First-principles data

Sn2In(100) surface in P21, #4, 8.9-Å-thick slab by MACE-MPA-0 (machine-learned potential) => surface energy 0.32 J/m2